First-principles data

Cu adatom on Al/Cu-terminated D513 Cu2Al3(10-10), ideal cut, lowest-energy termination | GGA-PBEsol (remark: the same calculation in r2SCAN missed its lab check on pure metals' adatoms; its lowest form is Cu on Al's site plus Al adatom; a lower form of the defect may exist; this ideal face wouldn't be stable in equilibrium) | migration energy E_m for motion along [010]: 0.91 eV | E_f + E_m, diffusion ∥ [010], stoichiometric, 300 °C: 1.24 eV | E_TS − E(lowest metastable state) on the migration path along [010]: 0.49 eV | barrier height for migration crosswise to [010]: 0.84 eV | E_a of diffusion ⊥ [010], formation energy included, stoichiometric crystal at 300 °C: 1.17 eV | migration energy barrier E_m across [010] with respect to the path's lowest metastable configuration: 0.42 eV
anatase (titania), Zn_{Ti} defect, in its lowest form at each charge | DD-r2SCAN (remark: not checked against measurements) | P_min (q = -2, E_F at VBM), lowest principal value of the elastic dipole tensor P_ij (P > 0 for expansion): 3.1 eV | P_2 (principal elastic dipole components ordered P_1 ≤ P_2 ≤ P_3, positive = expansive), q = -2, E_F = E_VBM: 9.3 eV | largest elastic dipole eigenvalue at charge -2, Fermi energy at the valence-band maximum (positive if the lattice expands): 9.3 eV
perovskite-structured CdHfO3, stress-free, space group R3c, pseudocubic axes a ≤ b ≤ c | PBEsol on r2SCAN+rVV10 geometries (remark: not checked against measurements) | average Born effective charge of Cd along the a axis: 2.46 e | bb component of the Born effective charge tensor averaged over Cd sites: 2.46 e | mean cc component of the Born effective charge tensor of Cd: 2.46 e | average Born effective charge of Hf along the a axis: 5.68 e | bb component of the Born effective charge tensor averaged over Hf sites: 5.68 e | mean cc component of the Born effective charge tensor of Hf: 5.68 e
Y-doped ferroelectric orthorhombic HfO2 (Pca2_1) with 12.5% of the cations substituted, the dopants clustered on neighboring sites and charge-compensating vacancies on 3.12% of the O sites, stress-free, Hf28Y4O62 cell, single domain, axis 1 the long one and 3 along the polarization as counted from fluorite | r2SCAN+rVV10 (remark: not checked against measurements; functionals disagree widely) | piezoelectric strain constant d33: 1.2 pm/V | clamped-film piezoelectric coefficient d33,f along c: 0.47 pm/V
O–Mg pair (neutral atoms, isolated), lowest electronic state found, relative to the separate atoms | scalar-relativistic CCSD(T) (remark: not checked against measurements) | interaction energy ΔE_int at 0.8 Å: 57.67 eV | interaction energy ΔE_int at 0.9 Å: 38.92 eV | interaction energy ΔE_int at 1 Å: 24.98 eV | interaction energy ΔE_int at 1.1 Å: 14.44 eV | interaction energy ΔE_int at 1.2 Å: 7.442 eV | interaction energy ΔE_int at 1.3 Å: 3.008 eV
gas-phase dissociative electron attachment e⁻ + ZnMe(NEt2) → ZnMe + NEt2⁻ | B2GP-PLYP-D3(BJ)//ωB97X-D3(BJ) (remark: not checked against measurements) | minimum energy thermochemically required for the reaction at 0 K: 2.42 eV
non-crystalline In–Ga–Zn oxide with [In]:[Ga]:[Zn] = 2:1:1, Zn atom (bonded to 4 O at 1.91 to 2.02 Å), defect-free, quenched sample 2 | LAK on r2SCAN geometries (remark: such values missed their lab check; a learned potential made the glass) | QCC C_Q for Zn-67: -19.2 MHz
gas-phase Br-loss channel [SnHBr2]⁺ → [SnHBr]⁺ + Br | ωB97M-V//ωB97X-D3(BJ) (remark: not checked against measurements) | 0 K dissociation energy: 2.84 eV